formula  symmetry  system  functional  remark  result
CdZn3O4  R3m  -0.8% biaxial strain in the (11-20) plane  r²SCAN+D3(BJ)-ATM  -  strain energy E$_s$ 0.965 meV/atom; mean biaxial stress (tension positive) -1.498 GPa
trigonal CdZn$_3$S$_3$Te  P3m1  ε_[1$\bar{1}$00] = -1.5%, uniaxial  PET-MAD-S 1.6 (machine-learned potential)  -  strain energy E$_s$ 1.080 meV/atom; uniaxial stress (tension positive) -0.999 GPa
orthorhombic magnesium silicon nitride  -  ε_[100] = -2.4%, uniaxial  MACE-MPA-0 (machine-learned potential)  -  strain energy E$_s$ 4.504 meV/atom; uniaxial stress (tension positive) -5.436 GPa
orthorhombic Co-Rh-Ni-Mg compound Co$_2$RhNi$_3$Mg$_6$  Immm  under biaxial strain of +2% in the (001) plane, other dimensions fixed  PET-MAD-S 1.6 (machine-learned potential)  -  strain energy E$_s$ 7.856 meV/atom; mean biaxial stress (tension positive) 4.370 GPa
orthorhombic Sr$_2$GeO$_4$ (strontium orthogermanate)  Ama2  -3% (010) biaxial strain  rigid-ion Morse (force field)  -  strain energy E$_s$ 6.059 meV/atom; mean biaxial stress (tension positive) -1.839 GPa
cubic Na$_3$AuO (sodium gold oxide)  Pm$\bar{3}$m  +3% (001) biaxial strain  BEEF-vdW  -  strain energy E$_s$ 6.444 meV/atom; mean biaxial stress (tension positive) 1.759 GPa
NaCl (sodium chloride)  -  +1.6% (110) biaxial strain  r²SCAN  -  strain energy E$_s$ 1.559 meV/atom; mean biaxial stress (tension positive) 0.894 GPa
trigonal CsRb$_2$At$_3$  P$\bar{3}$m1  -0.5% (0001) biaxial strain  LDA  -  strain energy E$_s$ 0.097 meV/atom; mean biaxial stress (tension positive) -0.059 GPa
trigonal ScGaAlN$_3$ (scandium gallium aluminum nitride)  P3m1  ε_[1$\bar{1}$00] = -0.5%, uniaxial  OFR2  -  strain energy E$_s$ 0.334 meV/atom; uniaxial stress (tension positive) -1.987 GPa
alpha-SnS  Pnma  -0.75% biaxial strain in the (001) plane  r²SCAN  -  strain energy E$_s$ 0.354 meV/atom; mean biaxial stress (tension positive) -0.289 GPa
rhombohedral LiH (lithium hydride)  R3m  under biaxial strain of -4.5% in the (0001) plane, other dimensions fixed  LDA  -  strain energy E$_s$ 15.18 meV/atom; mean biaxial stress (tension positive) -6.554 GPa
chalcopyrite ZnSiP2  I-42d  +0.8% uniaxial strain along [100]  r²SCAN  -  strain energy E$_s$ 0.395 meV/atom; uniaxial stress (tension positive) 0.883 GPa
BCT-zinc oxide  -  ε_[001] = +2.4%, uniaxial  PET-OMAD-S (machine-learned potential)  -  strain energy E$_s$ 2.645 meV/atom; uniaxial stress (tension positive) 2.909 GPa
rhombohedral ordered Sc$_{0.5}$In$_{0.5}$N  R$\bar{3}$m  -0.75% (0001) biaxial strain  PET-OMAD-S (machine-learned potential)  -  strain energy E$_s$ 1.755 meV/atom; mean biaxial stress (tension positive) -3.222 GPa
Ga7N2P2As3  R3m  +1.5% biaxial strain in the (0001) plane  r²SCAN  -  strain energy E$_s$ 4.943 meV/atom; mean biaxial stress (tension positive) 2.749 GPa
hexagonal YTeH  P$\bar{6}$m2  ε_[0001] = -2.4%, uniaxial  r²SCAN+rVV10  -  strain energy E$_s$ 5.045 meV/atom; uniaxial stress (tension positive) -3.404 GPa
tetragonal Ru-Co-Ni-Al compound RuCoNiAl$_3$  P4mm  -2% (110) biaxial strain  MACE-MPA-0 (machine-learned potential)  -  strain energy E$_s$ 12.47 meV/atom; mean biaxial stress (tension positive) -8.435 GPa
MgO  Fm-3m  +3.6% biaxial strain in the (110) plane, other dimensions held  vdW-DF-cx  -  strain energy E$_s$ 27.95 meV/atom; mean biaxial stress (tension positive) 11.99 GPa
rhombohedral Y$_6$MoO$_{12}$ (yttrium molybdenum oxide)  R$\bar{3}$  shear strain of +1.5% between the [11$\bar{2}$0] and [1$\bar{1}$00] directions  r²SCAN  -  strain energy E$_s$ 0.577 meV/atom; shearing stress 0.916 GPa
rhombohedral KBrCl$_2$  R$\bar{3}$m  shear strain of +3% between the [1$\bar{1}$00] and [0001] directions  r²SCAN+rVV10  -  strain energy E$_s$ -0.130 meV/atom; shearing stress -0.035 GPa
monoclinic PtCl3I  C2/m, monoclinic  -2.4% (001) biaxial strain  rVV10  -  strain energy E$_s$ 6.162 meV/atom; mean biaxial stress (tension positive) -1.690 GPa
monoclinic Sc$_4$TiO$_8$ (scandium titanium oxide)  C2/m  under biaxial strain of +1.5% in the (010) plane, other dimensions fixed  rigid-ion Morse (force field)  doubtful: it relaxed to a cell whose proportions differ from the given one's by over 8%  strain energy E$_s$ 5.788 meV/atom; mean biaxial stress (tension positive) 4.573 GPa
tetragonal GeSi$_2$  I$\bar{4}$m2  under biaxial strain of -3% in the (001) plane, other dimensions fixed  GFN1-xTB (tight binding)  -  strain energy E$_s$ 25.46 meV/atom; mean biaxial stress (tension positive) -6.455 GPa
D03 triiron aluminide  -  +1% (001) biaxial strain  MEAM (force field)  -  strain energy E$_s$ 1.685 meV/atom; mean biaxial stress (tension positive) 2.274 GPa
MgAl2O4  Cmcm  +2.25% uniaxial strain along [100], other dimensions held  r²SCAN  -  strain energy E$_s$ 6.546 meV/atom; uniaxial stress (tension positive) 10.65 GPa
CdZnS2  R3m  +1.5% shear strain between [0001] and [11-20]  r²SCAN  -  strain energy E$_s$ 0.294 meV/atom; shearing stress 0.281 GPa
monoclinic Ba$_3$MoO$_6$ (barium molybdenum oxide)  C2/m  under biaxial strain of +1.5% in the (001) plane, other dimensions fixed  SevenNet-l3i5 (machine-learned potential)  -  strain energy E$_s$ 4.462 meV/atom; mean biaxial stress (tension positive) 2.610 GPa
chalcopyrite CuBSe$_2$  I$\bar{4}$2d  under biaxial strain of -4.5% in the (100) plane, other dimensions fixed  PET-OMat-S (machine-learned potential)  -  strain energy E$_s$ 47.91 meV/atom; mean biaxial stress (tension positive) -10.88 GPa
orthorhombic Zn$_2$Cd$_3$SSe$_4$  Imm2  +1.5% (001) biaxial strain  PET-OMAD-S+D3(BJ) (machine-learned potential)  -  strain energy E$_s$ 1.716 meV/atom; mean biaxial stress (tension positive) 0.748 GPa
rhombohedral Al$_2$O$_3$ (alumina)  R3m  -1.2% (10$\bar{1}$0) biaxial strain  r²SCAN  -  strain energy E$_s$ 3.413 meV/atom; mean biaxial stress (tension positive) -4.763 GPa
monoclinic CdSnGeZnO$_4$  Pm  shear strain of +1.5% between the [010] and [001] directions  MACE-MPA-0 (machine-learned potential)  -  strain energy E$_s$ 0.178 meV/atom; shearing stress 0.233 GPa
β-gallium oxide  -  -3% (001) biaxial strain  GFN1-xTB (tight binding)  -  strain energy E$_s$ 16.34 meV/atom; mean biaxial stress (tension positive) -8.063 GPa